According to DFT (r2SCAN), Sr₂AgF₆ in P1̄, #2 has a hole effective mass at 6° from [101] of 3.8 m_0, a hole effective mass at 6° from [110] of 10 m_0 and a hole effective mass at 18° from [11̄1̄] of 33 m_0.
According to DFT (r2SCAN), BaY₂F₈ in P4/mmm, #123 has a hole effective mass in the ab plane of 2.1 m_0.